Task: estimate the r2SCAN result for cotunnite HfO2 in Pnma.
Answer: effective mass of holes in the c direction 1.4 m_e, mh* (∥ b) 1.4 m_e and m*h,a 2.9 m_e

Q: What does r2SCAN give for AgLi2NbS4 in Pmn2_1?
A: The mh* (∥ b) is 2.8 m_e, the effective mass of holes in the c direction is 3.0 m_e and the m*h,a is 5.2 m_e.

Task: estimate the r2SCAN result for BaBe2Ge2O7 in Pmn2_1.
Answer: effective mass of holes in the c direction 3.6 m_e, m*h,a 7.0 m_e and mh* (∥ b) 18 m_e

Task: estimate the r2SCAN result for Li2O6PdRh2 in C2/m.
Answer: m* of holes at 2° from the normal to (100) 4.7 m_e, mh* (∥ b) 9.1 m_e and valence-band hole effective mass at an angle of 2° to c 12 m_e

Task: estimate the r2SCAN+rVV10 result for C14H16B2F4N4 in P2_1/c.
Answer: mh* (∥ b) 5.5 m_e, valence-band hole effective mass at an angle of 9° to c 6.6 m_e and m* of holes at 9° from the normal to (100) 21 m_e

Q: What does r2SCAN+rVV10 give for As2Rb8Te in Immm?
A: The m*h,a is 2.1 m_e, the mh* (∥ b) is 4.4 m_e and the effective mass of holes in the c direction is 6.1 m_e.

Task: estimate the r2SCAN+U result for Cu3O4Ti in P2_1/c.
Answer: hole effective mass at 7° from the c* axis 1.3 m_e, mh* (∥ b) 7.4 m_e and hole effective mass at 7° from the a axis 9.1 m_e

Q: What does r2SCAN+rVV10 give for C4H14Cl2N2Pd in P2_1/c?
A: The valence-band hole effective mass at an angle of 17° to c is 27 m_e.

Q: What does r2SCAN+rVV10 give for ITbTe in Pmmn?
A: The m*h,a is 0.27 m_e, the mh* (∥ b) is 0.57 m_e and the effective mass of holes in the c direction is 38 m_e.

Q: What does r2SCAN+rVV10 give for C13H19N3S2 in P-1?
A: The mh* at 5° from [10−1] is 1.4 m_e, the mh* at 14° from [1−10] is 8.0 m_e and the mh* at 21° from [110] is 22 m_e.

Task: estimate the r2SCAN+rVV10 result for Cs3HSe in Pmmn.
Answer: mh* (∥ b) 3.9 m_e, m*h,a 4.8 m_e and effective mass of holes in the c direction 7.6 m_e

Q: What does r2SCAN+rVV10 give for CsTlThCl6 in P-31c?
A: The m* of holes parallel to the (001) plane is 2.9 m_e and the effective mass of holes in the c direction is 1.8 m_e.